DFT results

- SrMg2H6 [P-31m]: PET-OMat-S+D3(BJ) (machine-learned potential) bulk modulus K 38 GPa